First-principles data

HISS run on wurtzite GaN (No. 186), pair made of gallium-site lithium and gallium-site magnesium, net spin 2 μB at charge -1 and 1 μB at charge -2 (remark: the pair isn't bound at some charges) finished: mass-weighted displacement ΔQ between the charge states (-1/-2) = 1.96 amu^½ Å, largest displacement of an atom between the charge states (-1/-2) = 0.20 Å
DD-r2SCAN run on Si-I, pair made of aluminum at a substitutional site and a carbon interstitial defect, net spin 0 μB at charge +1 and 1 μB at charge 0, in a metastable form at charge +1 (remark: the same atoms are lower as another defect; one charge would lose its carrier to a band) finished: mass-weighted displacement ΔQ between the charge states (+1/0) = 1.20 amu^½ Å, largest displacement of an atom between the charge states (+1/0) = 0.14 Å
HISS run on m-HfO2, pair made of oxygen-site carbon and hafnium-site tin, on the O site with 3 Hf neighbours at a mean 2.08 Å, net spin 0 μB at charge +2 and 1 μB at charge +1, in a metastable form at charge +2 (remark: one charge is never the lowest (negative U)) finished: mass-weighted displacement ΔQ between the charge states (+2/+1) = 2.90 amu^½ Å, largest displacement of an atom between the charge states (+2/+1) = 0.21 Å
HISS run on theta-Al2O3 (C2/m), Si on Al's site, on the Al site with 4 O neighbours at a mean 1.77 Å, net spin 1 μB at charge 0 and 0 μB at charge -1 (remark: one charge is never the lowest (negative U)) finished: mass-weighted displacement ΔQ between the charge states (0/-1) = 1.70 amu^½ Å, largest displacement of an atom between the charge states (0/-1) = 0.15 Å
HSE06 run on alpha-quartz SiO2, pair made of oxygen-site nitrogen and a fluorine interstitial defect, net spin 1 μB at charge -1 and 0 μB at charge -2 (remark: it has rearranged away from the named sites; the pair isn't bound at some charges) finished: mass-weighted displacement ΔQ between the charge states (-1/-2) = 12.93 amu^½ Å, largest displacement of an atom between the charge states (-1/-2) = 2.23 Å
HSE06 run on O_i near the a-HfO2/a-Al2O3 interface, 3.1 Å into the amorphous HfO2 from interface 1, bonded to 2 Hf + 1 O at charge +2, bonded to 3 Hf at charge -2 (remark: one site in one model; the glass itself may hold the carrier; includes a wider rearrangement of the stack; the defect moves or rebonds away from this site; not converged with the cell's size; this method missed its lab check; includes rebonding) finished: mass-weighted displacement ΔQ between the charge states (+2/0) = 29.2 amu^½ Å
DD-r2SCAN run on B4 ZnO, pair made of zinc-site silver and a zinc-site vacancy, net spin 0 μB at charge -1 and 1 μB at charge -2 finished: mass-weighted displacement ΔQ between the charge states (-1/-2) = 2.30 amu^½ Å, largest displacement of an atom between the charge states (-1/-2) = 0.26 Å
DD-r2SCAN run on HfSiO4 (I41/amd), N on O's site, net spin 1 μB at charge +2 and 0 μB at charge +1, in a metastable form at charge +2 (remark: one charge is never the lowest (negative U); the same atoms are lower as another defect; the spin is unsure) finished: mass-weighted displacement ΔQ between the charge states (+2/+1) = 2.63 amu^½ Å, largest displacement of an atom between the charge states (+2/+1) = 0.22 Å
HSE06 run on O vacancy near the interface of HfO2/SiO2 on Si(001) (model 2), 2.0 Å into the amorphous HfO2 from interface 3, the second interface of SiO2 with HfO2, at a site bonded to 3 Hf (remark: one site in one model; a metastable level; a nearby site is lower; a lower state of another sort isn't counted; this method missed its lab check) finished: mass-weighted displacement ΔQ between the charge states (+1/0) = 6.8 amu^½ Å
HSE06 run on V_Si near the interface of Al2O3 on the 4H polytype of SiC, (0001) face, 1.4 Å into the 4H-SiC from interface 2, the C face, (000-1), of 4H-SiC against Al2O3, at a site bonded to 4 C (remark: one site in one model; the defect moves or rebonds away from this site; includes a wider rearrangement of the stack; not converged with the cell's size; this method missed its lab check; includes rebonding) finished: mass-weighted displacement ΔQ between the charge states (+2/0) = 12.3 amu^½ Å
HSE06+D3(BJ) run on interstitial O near the interface of amorphous HfO2 on monolayer MoS2, 5.5 Å into the amorphous HfO2 from interface 1, bonded to 1 Hf + 1 O at charge +1, bonded to 3 Hf at charge -2 (remark: one site in one model; a metastable level; includes a wider rearrangement of the stack; the defect moves or rebonds away from this site; its depth differs with its charge; this method missed its lab check; includes rebonding) finished: mass-weighted displacement ΔQ between the charge states (0/-1) = 13.4 amu^½ Å
HSE06 run on H_i near the a-La2O3/a-HfO2 interface, 2.6 Å into the amorphous HfO2 from interface 1, bonded to 1 O at charge +1, bonded to 1 Hf + 2 La at charge -1 (remark: one site in one model; not converged with the cell's size; its depth differs with its charge; this method missed its lab check; includes rebonding) finished: mass-weighted displacement ΔQ between the charge states (+1/-1) = 14.5 amu^½ Å
HISS run on zinc-blende ZnS (No. 216), zinc-site silver, net spin 2 μB at charge +1 and 1 μB at charge 0 finished: mass-weighted displacement ΔQ between the charge states (+1/0) = 2.18 amu^½ Å, largest displacement of an atom between the charge states (+1/0) = 0.09 Å
HSE06 run on cubic In2O3, indium-site silver, on the In site with 6 O neighbours at a mean 2.18 Å, net spin 0 μB at charge +2 and 1 μB at charge +1 finished: mass-weighted displacement ΔQ between the charge states (+2/+1) = 1.97 amu^½ Å, largest displacement of an atom between the charge states (+2/+1) = 0.23 Å
r2SCAN run on bixbyite Y2O3, yttrium-site aluminum, on the Y site with 6 O neighbours at a mean 2.28 Å, net spin 1 μB at charge +1 and 0 μB at charge 0 finished: mass-weighted displacement ΔQ between the charge states (+1/0) = 2.07 amu^½ Å, largest displacement of an atom between the charge states (+1/0) = 0.14 Å
HISS run on beta-Si3N4, pair made of nitrogen-site oxygen and an oxygen interstitial defect, on the N site with 3 Si neighbours at a mean 1.73 Å, net spin 1 μB at charge 0 and 0 μB at charge -1 finished: mass-weighted displacement ΔQ between the charge states (0/-1) = 3.22 amu^½ Å, largest displacement of an atom between the charge states (0/-1) = 0.39 Å
HSE06 run on an N vacancy near the interface of SiO2 on GaN(1-100), 1.8 Å into the GaN from interface 2, at a site bonded to 4 Ga (remark: one site in one model; the defect moves or rebonds away from this site; a charge may be bound only by the small cell; this method missed its lab check; includes rebonding) finished: mass-weighted displacement ΔQ between the charge states (+3/+1) = 8.3 amu^½ Å
HSE06 run on arsenic vacancy near the interface between Al2O3 and In-terminated InAs(001), 2.0 Å into the InAs from interface 1, the upper cation-terminated (001) face of InAs against Al2O3, at a site bonded to 4 In (remark: one site in one model; one charge is only metastable; a nearby site is lower; a lower state of another sort isn't counted; includes a wider rearrangement of the stack; the defect moves or rebonds away from this site; not converged with the cell's size; this method missed its lab check; includes rebonding) finished: mass-weighted displacement ΔQ between the charge states (+1/-1) = 26.8 amu^½ Å
DD-r2SCAN run on zinc-blende InP (F-43m), Re on In's site, net spin 2 μB at charge +2 and 1 μB at charge +1 finished: mass-weighted displacement ΔQ between the charge states (+2/+1) = 1.46 amu^½ Å, largest displacement of an atom between the charge states (+2/+1) = 0.04 Å
DD-r2SCAN run on β-Ga2O3 (C2/m), S on O's site next to a vacancy of Ga, on the Ga site with 4 O neighbours at a mean 1.84 Å and the O site with 3 Ga neighbours at a mean 1.87 Å, net spin 0 μB at charge +1 and 1 μB at charge 0 (remark: one charge is never the lowest (negative U); the same atoms are lower as another defect; it has rearranged away from the named sites) finished: mass-weighted displacement ΔQ between the charge states (+1/0) = 4.11 amu^½ Å, largest displacement of an atom between the charge states (+1/0) = 0.56 Å
DD-r2SCAN run on rutile GeO2 (No. 136), germanium-site cadmium, net spin 2 μB at charge 0 and 1 μB at charge -1 finished: mass-weighted displacement ΔQ between the charge states (0/-1) = 0.92 amu^½ Å, largest displacement of an atom between the charge states (0/-1) = 0.07 Å
HSE06 run on Hf_Si defect near the polar-face SiO2/4H-SiC interface, 2.5 Å into the amorphous SiO2 from interface 2, the C face, (000-1), of 4H-SiC against SiO2, at a site bonded to 1 C + 3 O (remark: one site in one model; includes a wider rearrangement of the stack; its rebonding leaves an atom further out short of a bond; this method missed its lab check; includes rebonding) finished: mass-weighted displacement ΔQ between the charge states (+1/-1) = 6.0 amu^½ Å
r2SCAN run on InGaZnO4 (indium gallium zinc oxide) (No. 10), pair made of an indium-site vacancy and a hydrogen interstitial defect, with its cations ordered, on the In site with 6 O neighbours at a mean 2.19 Å, net spin 1 μB at charge +1 and 0 μB at charge 0 (remark: one charge is never the lowest (negative U); the spin is unsure) finished: mass-weighted displacement ΔQ between the charge states (+1/0) = 3.51 amu^½ Å, largest displacement of an atom between the charge states (+1/0) = 0.34 Å
HSE06 run on zinc-blende BN, boron-site vacancy, net spin 2 μB at charge +1 and 3 μB at charge 0, in a metastable form at charge +1 (remark: may be a broken-symmetry spin state) finished: mass-weighted displacement ΔQ between the charge states (+1/0) = 0.45 amu^½ Å, largest displacement of an atom between the charge states (+1/0) = 0.05 Å
r2SCAN run on ordered Hf0.5Zr0.5O2 (No. 7), nitrogen interstitial defect, net spin 0 μB at charge +3 and 1 μB at charge +2, in a metastable form at charge +3 finished: mass-weighted displacement ΔQ between the charge states (+3/+2) = 2.61 amu^½ Å, largest displacement of an atom between the charge states (+3/+2) = 0.31 Å
HSE06 run on interstitial H atom near the interface of a SiO2 layer on Ge(001), 0.4 Å into the amorphous SiO2 from interface 2, bonded to 1 O at charge +1, bonded to 1 O at charge -1 (remark: one site in one model; one charge is only metastable; the H stays a proton, with its electrons on the stack's own atoms; this method missed its lab check; includes rebonding) finished: mass-weighted displacement ΔQ between the charge states (+1/0) = 7.5 amu^½ Å
HSE06 run on Hf replacing Si near the interface of (100)-oriented orthorhombic Hf0.5Zr0.5O2 on amorphous SiO2, 1.2 Å into the amorphous SiO2 from interface 2, at a site bonded to 4 O (remark: one site in one model; a metastable level; its rebonding leaves an atom further out short of a bond; involves a charge at which the stack's own anions bond to each other; this method missed its lab check; includes rebonding) finished: mass-weighted displacement ΔQ between the charge states (+2/+1) = 9.6 amu^½ Å
HSE06 run on substitutional indium (In_Hf) near the interface in an amorphous HfO2-on-InGa3Zn2O8 stack, both layers amorphous, 1.4 Å into the amorphous HfO2 from interface 2, at a site bonded to 6 O (remark: one site in one model; a metastable level; involves a charge at which the stack's own anions bond to each other; not converged with the cell's size; this method missed its lab check; includes rebonding) finished: mass-weighted displacement ΔQ between the charge states (+1/0) = 5.4 amu^½ Å
r2SCAN run on Si2N2O (Cmc21), Ni on Si's site, net spin 5 μB at charge +1 and 4 μB at charge 0 (remark: the spin is unsure; one charge would lose its carrier to a band) finished: mass-weighted displacement ΔQ between the charge states (+1/0) = 1.04 amu^½ Å, largest displacement of an atom between the charge states (+1/0) = 0.09 Å
HSE06 run on In on the Si site near the a-SiO2/a-InGaZnO4 heterointerface (interface model 2), 5.7 Å into the amorphous SiO2 from interface 1, at a site bonded to 4 O (remark: one site in one model; involves a charge at which the stack's own anions bond to each other; this method missed its lab check; includes rebonding) finished: mass-weighted displacement ΔQ between the charge states (+1/0) = 20.2 amu^½ Å
DD-r2SCAN run on 4H-SiC, pair made of carbon-site fluorine and a carbon-site vacancy, on the quasi-cubic site of C and the quasi-cubic site of C, net spin 1 μB at charge +2 and 0 μB at charge +1, in a metastable form at charge +1 finished: mass-weighted displacement ΔQ between the charge states (+2/+1) = 1.28 amu^½ Å, largest displacement of an atom between the charge states (+2/+1) = 0.19 Å
HSE06 run on diamond-cubic Ge, pair made of arsenic at a substitutional site and bismuth at a substitutional site, net spin 0 μB at charge +2 and 1 μB at charge +1 (remark: one charge is never the lowest (negative U); the pair isn't bound at some charges) finished: mass-weighted displacement ΔQ between the charge states (+2/+1) = 2.69 amu^½ Å, largest displacement of an atom between the charge states (+2/+1) = 0.18 Å